First-principles data

| Formula | Space group | System | Functional | Remark | Result |
|---|---|---|---|---|---|
| Gd-Nb co-doped Pbcn HfO$_{2}$ (6.25 cat.% Gd, 6.25 cat.% Nb) | - | 0 GPa, Hf$_{28}$Gd$_{2}$Nb$_{2}$O$_{64}$ quasirandom supercell, single configuration | HSE06 on r2SCAN+rVV10 geometries | not checked against measurements; 4f levels left out | ΔE$_{HOMO}$ relative to the polar Pca2_1 phase, aligned at the anions -0.35 eV; conduction band edge relative to that of the polar Pca21 phase, with levels aligned at the anions 0.15 eV |
| In-Ga-Zn oxide (amorphous, 2:1:1 metal atomic ratio) | - | O atom (bonded to 2 In, 2 Ga and 1 Zn; 4.00 Å from the defect) at interstitial H (charge -1; as a hydroxyl; nearest metals Ga at 2.4 Å, Ga at 2.7 Å, In at 2.7 Å, Ga at 2.8 Å and Ga at 3.1 Å) | r2SCAN | such values missed their lab check; a learned potential made the glass; the structure isn't a minimum in HSE06; it may ionize in a larger cell; metals trap two of the electrons, and in HSE06 such forms are almost never as stable as charge +1 | NQCC C_Q for ¹⁷O 3.07 MHz; electric-field-gradient (EFG) asymmetry η 0.83 |
| amorphous InGaZnO4 of low density (4.75 g/cm³) | - | O atom (neighbours Ga at 1.84 Å (which has 4 O), In at 2.10 Å (4 O), In at 2.15 Å (6 O); 2.65 Å from the defect) at an O vacancy (charge 0; the missing O was bonded to 1 In, 1 Ga and 2 Zn; nearest metals Zn at 2.1 Å, Ga at 2.2 Å, In at 2.3 Å, Zn at 2.4 Å and Zn at 3.0 Å), 1 eV broadening, energy scale calibrated to ZnO's measured peak | LAK with a full core hole on r2SCAN geometries | such values missed their lab check; a learned potential made the glass | photon energy at which the O K-edge absorption cross section first reaches 0.25 Mb 531.92 eV; spectral centroid E$_{c}$ of the oxygen K-edge absorption in the range 528 to 548 eV 538.45 eV; photon energy of the 1st of 3 absorption maxima at the oxygen K edge 533.0 eV; energy position of oxygen K-edge XANES peak 2 of 3 536.3 eV; O K-edge photoabsorption peak location (no. 3 of 3) 540.9 eV |
| OH-terminated amorphous HfO$_{2}$ (6.7 OH nm⁻²) | - | inhibitor layer of butylamine (bound by BuNH2 + OH* → C4H10N* + H2O), supercell area of 1.19 nm² | rev-vdW-DF2//r2SCAN+rVV10 | r2SCAN+rVV10 missed its lab check on layers' densities and losses; one patch of a glass that a learned potential made; the full layer is unfavourable at 200 °C and 100 Pa | saturation packing density, limited by available sites or by a loss of over 0.5 eV in energy gain relative to the first molecule 4.2 molecules per nm² |
| gas-phase reaction Ru(EtCp)Me(CO)2 → RuMe(CO)2 + EtCp | - | - | ωB97M(2)//PBE0-D3(BJ) | not checked against measurements; far from the other functionals | bond dissociation enthalpy (BDE) at 298 K 466.6 kJ/mol |
| first transition state in the aqueous oxidation of the Ge-Ge bond of Ge(GeH3)F2-GeH3 (a cluster model of germanium) by peracetic acid | - | 3 further explicit waters, etchant at 1 mol/L, multistep oxidation; at this point: Ge-O forms and H transfer | B3LYP-D4/C-PCM | - | d(Ge–Ge) for the bond to the leaving group 2.451 Å; unsigned wavenumber of the imaginary mode 367 cm⁻¹; forming Ge–O bond distance 2.268 Å; entering group–reaction centre–leaving group angle 84 deg |
| bare TiSi$_{2}$ (001) substrate (C54 phase) | - | C atom (bonded to H and 2 C) of intact adsorbed pyrrole, coverage 0.64 × 10¹⁴ cm⁻² | RPBE ΔSCF on r2SCAN+rVV10 geometries | not checked against measurements; the thin slab distorts; the surface is metastable, as it has a lower form | core-level C 1s binding-energy shift (relative to C bonded to H and 2 C in gaseous pyrrole, after adding the adsorbate-free surface's work function) -1.64 eV |
| cubic carborundum | F$\bar{4}$3m, no. 216 | coherent twin boundary with (111) as the twin plane, rotation-type twin, normal tensile strain ε$_{⊥}$ = 3%, enthalpy at the fixed stress of that strain | HSE06 on r2SCAN geometries | not checked against measurements | planar fault energy -16.5 mJ/m² |
| SiHCl adsorbed on Si-terminated hexagonal MoSi2(10-11) | - | - | rev-vdW-DF2 | this method missed its lab check | formation energy referenced to gas-phase SiH$_{4}$, HCl and H$_{2}$ -1.70 eV |
| Σ15 (5-12)[11-2] symmetric tilt grain boundary in diamond-cubic C | - | - | HSE06 | from thin grains and few k-points, so it can be tenths of an eV off; a lower structure may exist | calculated gap energy E$_{g}$ 5.31 eV; highest occupied level relative to the bulk valence band maximum -0.28 eV; energy of the lowest empty state relative to the bulk conduction-band edge -0.32 eV |
| Al(CH$_{2}$CHCH$_{2}$)I$_{2}$(ads) on NiAl(110) with Al/Ni termination | - | - | detailed balance with unit sticking on optB88-vdW//rev-vdW-DF2 | the same calculation in rev-vdW-DF2 missed its lab check on binding energies; a bond is so stretched that an adsorbate may be little more than its pieces; some starts fell apart, so it may be short-lived | lg(k$_{des}$/s⁻¹) at T = 200 °C -5.2; lg(k$_{des}$/s⁻¹) at T = 300 °C -1.1; lg(k$_{des}$/s⁻¹) at T = 400 °C 1.7 |
| CH$_{3}$CCH$_{2}$ adsorbed at the Al-terminated γ-TiAl(110) surface | - | - | rev-vdW-DF2 | - | d$_{min}$(C–Al), adsorbate C to surface Al 2.01 Å; d$_{min}$(C–Ti), adsorbate C to surface Ti 2.29 Å; d$_{min}$(H–Ti), adsorbate H to surface Ti 2.01 Å; length of the longest C-H bond within the adsorbed species 1.16 Å; r$_{max}$(C–C), adsorbate-internal bonds 1.53 Å |
| pair of neutral P and V atoms in vacuum | - | lowest-lying state found, central collision (b = 0), energy in the centre-of-mass frame | scalar-relativistic CCSD(T) | not checked against measurements; less sure, as one determinant describes the pair poorly | distance of closest approach r$_{0}$ at E = 30 eV 1.168 Å |
| TiN(100) (bare) vs. a-Si$_{3}$N$_{4}$ (NH$_{2}$: 4.3 nm⁻², NH: 4.3 nm⁻²) | - | initial uptake of tricarbonyl(1,3-cyclohexadiene)ruthenium after the inhibitor butanethiol (100 Pa; a full layer wherever it stays), P$_{prec}$ = 10 Pa | transition-state theory on optB88-vdW//r2SCAN+rVV10 (no better than guessing on published processes) | r2SCAN+rVV10 missed its lab check on sticking probabilities; first steps on ideal surfaces, not a film's selectivity; one patch of a glass that a learned potential made; the slab has a lower form; this approach missed its lab check on selectivity; uptake on TiN(100) is rough | log10(rate on TiN(100) / rate on Si$_{3}$N$_{4}$) at 150 °C -51.8; log10(rate on TiN(100) / rate on Si$_{3}$N$_{4}$) at 250 °C -42.1; log10(rate on TiN(100) / rate on Si$_{3}$N$_{4}$) at 350 °C -35.5 |
| 3.5 O/nm² at the interface of two hcp Ru(10$\bar{1}$0) crystals | - | listed in order from bottom to top, close-packed rows aligned in plane | PBEsol | the same calculation in r2SCAN missed its lab check; an idealized interface | W$_{sep}$ at the weakest cut 5.29 J/m2 |
| H$_{3}$PO$_{4}$-induced Si–N bond rupture in SiH$_{3}$–NHSiH$_{3}$ (a model compound for polysilazane or hydrogen-rich nitride) in aqueous media | - | 1 M etchant, +3 explicit H2O, direct reaction, no adduct formed | ωB97M-V/C-PCM//B3LYP-D4 | this method missed its lab check; ωB97M-V's Si-N barriers are far below those from measured etch rates | Gibbs free energy barrier at 25 °C (largest rise from the reactants or any preceding minimum) 55.3 kJ/mol; base-10 logarithm of the per-bond Eyring rate in s⁻¹ at 25 °C and an etchant concentration of 1 mol L⁻¹ 3.1 |